* ZrSi2 (zirconium disilicide) in Cmcm, #63, point defect Ir_{Zr}: PBEsol on r²SCAN geometries (remark: not checked against measurements) solution energy (against bulk Ir and bulk Zr) 2.68 eV
* unsupported 8-cation-layer (101) slab cleaved from ferroelectric o-ZrO2 (Pca21), polar axis c, in-plane lattice relaxed, with areas as cut, bare, faces named by its polarization as cut: r²SCAN+rVV10 (remark: not checked against measurements; the film left that phase as it relaxed, and what it became depends on the search) spacing between cation layers 7 and 8 (counted from the polarization's positive face) 1.312 Å
* Al on Si's site near the interface of SiO2 on Si0.75Ge0.25(001) strained to Si, 1.3 Å into the amorphous SiO2 from interface 1, at a site bonded to 4 O, Fermi level at the VBM of Si0.75Ge0.25, against fcc Al and Si: HSE06 (remark: one site in one model; a hybrid's energy for a metal is a doubtful reference; not checked against measurements) formation energy (charge -1) 0.04 eV
* AlN (aluminum nitride) in P6_3mc, #186, cleavage on the (11-22) plane, wurtzite structure, a corrugated cut whose sides interlock by 0.31 Å, with Al outermost on one side and N on the other: r2SCAN (remark: may depend on the slab's thickness; this cut was chosen for its relaxed work, and a flat one may break fewer bonds) rigid separation energy (rigidly separated, far apart) 8.883 J/m²
* amorphous Ga-Zn oxide (Ga:Zn = 1:5), O atom (neighbours Ga at 2.03 Å (which has 5 O), Zn at 2.03 Å (4 O), Zn at 2.07 Å (4 O), Zn at 2.12 Å (4 O)), defect-free, quenched sample 6, 1 eV broadening, energy scale calibrated to ZnO's measured peak: r²SCAN with a full core hole (remark: not checked against measurements; a learned potential made the glass) peak cross-section of the O K-edge absorption (the only peak) 1.28 Mb
* gaseous Cu(acac)(PMe3), name: (acetylacetonato)(trimethylphosphine)copper: G0W0@ωB97X-D3(BJ)//ωB97X-D3(BJ) (remark: not checked against measurements) binding energy of occupied level 25 (counted from the highest, with levels of like energy grouped) 18.5 eV, binding energy of occupied level 26 (counted from the highest, with levels of like energy grouped) 21.8 eV, binding energy of occupied level 27 (counted from the highest, with levels of like energy grouped) 22.9 eV, binding energy of occupied level 28 (counted from the highest, with levels of like energy grouped) 23.2 eV, binding energy of occupied level 29 (counted from the highest, with levels of like energy grouped) 23.8 eV, binding energy of occupied level 30 (counted from the highest, with levels of like energy grouped) 24.7 eV
* thermal ALD of Rh on Rh(100) using Rh(acac)(CO)2 and CH3OH, doses: 10 Pa for 2 s then 100 Pa for 10 s, with 5 s purges, acac: acetylacetonate: a mean-field microkinetic model on rev-vdW-DF2 (worse than guessing on published processes) (remark: this model missed its lab check; the model has no sink for the precursor's carbon, so any that stays limits growth; saturation is unsure, as dense layers rebuild the surface; no growth of Rh, with solid C favoured; that may be false, as this functional puts deposition too far uphill) net Rh growth per cycle (100 °C) 0.00 atoms/nm², net Rh growth per cycle (200 °C) 0.00 atoms/nm², net Rh growth per cycle (300 °C) 0.00 atoms/nm², net Rh growth per cycle (400 °C) 0.00 atoms/nm²
* formation of CH3COOH and Si(OH)3(OSiH2SiH3) from CH3C(O)OOH and Si(OH)3(SiH2SiH3) in aqueous solution, undissociated molecules at 1 mol/L in pure water, no explicit solvent: DLPNO-CCSD(T)/CBS//B3LYP-D4 plus ωB97M-V/SMD solvation (remark: checked against only a few measurements) Gibbs energy of reaction at 25 °C -544.6 kJ/mol
* polar orthorhombic HfO2 (space group Pca2_1) with 6.25% of the cations replaced by Sc and 3.12% by W, stress-free, one quasi-random Hf29Sc2WO64 cell, uniform polarization reversal with the polar and spacer layers swapping roles: HSE06 on r²SCAN+rVV10 geometries (remark: another path to the same state is lower) theoretical band gap (at the transition state) 4.39 eV
* the gas-phase ligand exchange TiHBr3 + SiH4 → TiH2Br2 + SiH3Br: transition-state theory with Eckart tunneling on CCSD(T)//ωB97X-D3(BJ) (remark: not checked against measurements; its basis overbinds saddles with such heavy atoms, so the barrier is probably too low) log10 of the rate constant in cm³ molecule⁻¹ s⁻¹ (100 °C, high-pressure limit) -26.6, log10 of the rate constant in cm³ molecule⁻¹ s⁻¹ (200 °C, high-pressure limit) -23.7, log10 of the rate constant in cm³ molecule⁻¹ s⁻¹ (300 °C, high-pressure limit) -21.8, log10 of the rate constant in cm³ molecule⁻¹ s⁻¹ (400 °C, high-pressure limit) -20.4
* glassy GeS2, reaction Ge-S + NH3 → Ge-NH2 + H-S of one molecule with one Ge-S bond, at one 2.22 Å bond picked as typical, with the attacked Ge bonded to 4 S, and the leaving S to 2 Ge at an angle of 100° to the bond, at the transition state: r²SCAN+rVV10 (remark: a learned potential made the glass; other bonds change too; the highest of 2 saddles) Bader charge of the attacked Ge 1.51 e, Bader charge of the leaving S -0.83 e, Bader charge of the molecule's N -1.34 e, Bader charge of the transferred H 0.50 e
* Si(100)-(2×1) dimer rows capped with one H per dimer atom, 6.8 H per nm² swapped for Cl, one impact of a neutral 25 eV Ar atom, incident along the normal, on a line that passes 1.95 Å from Cl 1.9 Å above the top and 1.23 Å from Si 2.5 Å below the top, slab at 0 K, depths below the host's highest atom, negative above it: r²SCAN molecular dynamics (remark: one trajectory, not a mean) kinetic energy of the slab (at 1.2 fs) 0.00 eV, kinetic energy of the slab (at 7.1 fs) 0.00 eV, kinetic energy of the slab (at 13 fs) 0.01 eV, kinetic energy of the slab (at 19.1 fs) 0.08 eV, kinetic energy of the slab (at 25.5 fs) 0.73 eV, kinetic energy of the slab (at 32.3 fs) 2.37 eV
* O2/α-cristobalite SiO2(101) with 4.9 OCH3 nm⁻², coverage 0.61 per nm², intact: rev-vdW-DF2//r²SCAN+rVV10 (remark: not checked against measurements; at best metastable, as a reacted form is lower in r2SCAN+rVV10) adsorption energy (negative if bound) -0.07 eV
* Mo3Si (trimolybdenum silicide) in Pm-3n, #223, Mn hopping between interstitial positions: r2SCAN Bader charge of Mn (at the transition state) -0.45 e, magnetic moment of Mn (at the transition state) 1.07 μB, relaxation volume (at the transition state) 18.8 Å³, shortest Mn-Mo distance (at the transition state) 2.06 Å, shortest Mn-Si distance (at the transition state) 2.11 Å
* β-silicon nitride in P6_3/m, #176, C_{Si}–V_{N} complex, on the N site with 3 Si neighbours at a mean 1.73 Å, net spin 1 μB at charge +2 and 0 μB at charge +1: HISS (remark: one charge is never the lowest (negative U); such barriers missed their lab check, and real ones can be far lower) Marcus capture barrier (electron capture at charge +2) 2.28 eV, classical capture barrier from the configuration-coordinate curves (hole capture at charge +1) 0.09 eV, Marcus capture barrier (hole capture at charge +1) 0.09 eV
* SiO2 on 4H-SiC(1-100), O atom (bonded to 1 C at 1.46 Å and 1 Si at 1.66 Å with an angle of 108°; 6.2 Å from the defect's centre; 1.0 Å into the amorphous SiO2 from the interface) at interstitial H (charge +1; 1.3 Å into the amorphous SiO2 from the interface) in a stack: HSE06 ΔSCF (remark: atoms' shifts narrowly missed their lab check; one small model of the interface) core-level O 1s binding-energy shift (relative to the mean line inside the amorphous SiO2 without the defect) -0.26 eV